Calculated properties

1. OH-terminated amorphous HfO2 (6.7 OH nm⁻²), reaction O-H* + HfCpCl3 → O-Hf(C5H5)Cl2* + HCl (HfCpCl3 = trichloro(cyclopentadienyl)hafnium) at a full inhibitor layer of butanethiol (bound by BuSH + OH* → C4H9S* + H2O; 3.3 per nm²), 1.19 nm² cell, gas at 10 Pa: transition-state theory on optB88-vdW//r²SCAN+rVV10 (remark: not checked against measurements; from a constrained structure, not a true saddle; one patch of a glass that a learned potential made; with estimated vibrations) log10 of the net rate per site in s⁻¹ at 150 °C, ignoring competing reactions -0.5, log10 of the net rate per site in s⁻¹ at 250 °C, ignoring competing reactions 1.2, log10 of the net rate per site in s⁻¹ at 350 °C, ignoring competing reactions 0.6